DFT results

orthorhombic Zr4IrCu (space group Cmmm, orthorhombic)
functional: DFT (r2SCAN)
ωp: 3.45 eV
√⟨v_F²⟩: 4.52 ×10⁵ m/s
bulk resistivity × electron mean free path: 19.8 ×10⁻¹⁶ Ω m²
minimum plasma frequency: 3.16 eV
highest plasma frequency ωp in any direction: 3.78 eV
figure of merit ρλ along the optimal transport axis: 16.4 ×10⁻¹⁶ Ω m²

orthorhombic NbInSb (space group Fddd, orthorhombic)
functional: DFT (r2SCAN)
ωp: 2.10 eV
√⟨v_F²⟩: 2.84 ×10⁵ m/s
bulk resistivity × electron mean free path: 34.9 ×10⁻¹⁶ Ω m²
minimum plasma frequency: 1.65 eV
highest plasma frequency ωp in any direction: 2.39 eV
figure of merit ρλ along the optimal transport axis: 27.1 ×10⁻¹⁶ Ω m²

Sc2NiPtC (space group P4/mmm)
functional: DFT (r2SCAN)
ωp: 3.78 eV
√⟨v_F²⟩: 3.82 ×10⁵ m/s
bulk resistivity × electron mean free path: 14.9 ×10⁻¹⁶ Ω m²
minimum plasma frequency: 3.45 eV
highest plasma frequency ωp in any direction: 4.37 eV
figure of merit ρλ along the optimal transport axis: 10.2 ×10⁻¹⁶ Ω m²

Sc2Ni4Ga3 (space group Cmce)
functional: DFT (r2SCAN)
ωp: 3.50 eV
√⟨v_F²⟩: 3.46 ×10⁵ m/s
bulk resistivity × electron mean free path: 14.9 ×10⁻¹⁶ Ω m²
minimum plasma frequency: 3.11 eV
highest plasma frequency ωp in any direction: 4.07 eV
figure of merit ρλ along the optimal transport axis: 11.8 ×10⁻¹⁶ Ω m²

cubic LiPt7 (space group Fm-3m, cubic)
functional: DFT (r2SCAN)
ωp: 6.71 eV
√⟨v_F²⟩: 4.70 ×10⁵ m/s
bulk resistivity × electron mean free path: 5.62 ×10⁻¹⁶ Ω m²

Zr5Ir6Zn (space group Immm)
functional: DFT (r2SCAN)
ωp: 4.16 eV
√⟨v_F²⟩: 4.45 ×10⁵ m/s
bulk resistivity × electron mean free path: 14.3 ×10⁻¹⁶ Ω m²
minimum plasma frequency: 3.05 eV
highest plasma frequency ωp in any direction: 5.73 eV
figure of merit ρλ along the optimal transport axis: 7.64 ×10⁻¹⁶ Ω m²

ScCuGe (space group P-62m)
functional: DFT (r2SCAN)
ωp: 1.84 eV
√⟨v_F²⟩: 3.75 ×10⁵ m/s
bulk resistivity × electron mean free path: 56.0 ×10⁻¹⁶ Ω m²
minimum plasma frequency: 1.47 eV
highest plasma frequency ωp in any direction: 2.42 eV
figure of merit ρλ along the optimal transport axis: 34.5 ×10⁻¹⁶ Ω m²

LaPdGeSi2 (space group I4mm)
functional: DFT (r2SCAN)
ωp: 4.70 eV
√⟨v_F²⟩: 8.61 ×10⁵ m/s
bulk resistivity × electron mean free path: 19.9 ×10⁻¹⁶ Ω m²
minimum plasma frequency: 2.58 eV
highest plasma frequency ωp in any direction: 5.46 eV
figure of merit ρλ along the optimal transport axis: 15.2 ×10⁻¹⁶ Ω m²

Ag5Ga (space group C2/m)
functional: DFT (r2SCAN)
ωp: 7.64 eV
√⟨v_F²⟩: 11.9 ×10⁵ m/s
bulk resistivity × electron mean free path: 10.4 ×10⁻¹⁶ Ω m²
minimum plasma frequency: 7.33 eV
highest plasma frequency ωp in any direction: 8.13 eV
figure of merit ρλ along the optimal transport axis: 9.34 ×10⁻¹⁶ Ω m²

orthorhombic Pd3CuZn2 (space group Cmmm, orthorhombic)
functional: DFT (r2SCAN)
ωp: 5.50 eV
√⟨v_F²⟩: 7.43 ×10⁵ m/s
bulk resistivity × electron mean free path: 13.7 ×10⁻¹⁶ Ω m²
minimum plasma frequency: 5.32 eV
highest plasma frequency ωp in any direction: 5.60 eV
figure of merit ρλ along the optimal transport axis: 12.2 ×10⁻¹⁶ Ω m²

YMg2Ir (space group Pnma)
functional: DFT (r2SCAN)
ωp: 2.45 eV
√⟨v_F²⟩: 2.80 ×10⁵ m/s
bulk resistivity × electron mean free path: 25.6 ×10⁻¹⁶ Ω m²
minimum plasma frequency: 2.30 eV
highest plasma frequency ωp in any direction: 2.68 eV
figure of merit ρλ along the optimal transport axis: 21.7 ×10⁻¹⁶ Ω m²

orthorhombic LiNb2O4 (space group Pnnm, orthorhombic)
functional: DFT (r2SCAN)
ωp: 2.61 eV
√⟨v_F²⟩: 2.46 ×10⁵ m/s
bulk resistivity × electron mean free path: 20.6 ×10⁻¹⁶ Ω m²
minimum plasma frequency: 0.76 eV
highest plasma frequency ωp in any direction: 3.23 eV
figure of merit ρλ along the optimal transport axis: 14.2 ×10⁻¹⁶ Ω m²